Calculated properties

monoclinic K3GdBr6 in C2, No. 5 by r2SCAN+rVV10 => electron density-of-states effective mass 26 m₀, 300 K effective density of conduction-band states NC 3.4e+21 per cm³, separation between the lowest conduction band and the next one of the same spin 0.05 eV, energy separation to the opposite-spin conduction band minimum 1.08 eV, effective mass (holes) 5.5 m₀, valence-band density-of-states effective mass 5.3 m₀